Calculated properties

| crystal | space group | case | theory | remark | result |
|---|---|---|---|---|---|
| Te | Pm-3m | -3.6% biaxial strain in the (001) plane | DFT-PBEsol | doubtful | density of states at the Fermi level 0.532 states/eV per atom; average Fermi velocity 15.70 10⁵ m/s; E_strained − E_unstrained 32.08 meV per atom |
| InAl2GaPAs3 | Pm | - | DFT-PBEsol | - | electron band mass 0.09 mₑ |
| In3Na5O4 | Pmm2 | ε = +1% along [010], all other strain components zero | DFT-r2SCAN | doubtful | DOS near EF (about ±0.4 eV) 0.118 states/eV per atom |
| KBiTi2O6 | Amm2 | - | DFT-PBEsol | - | atomic volume 12 A^3/atom |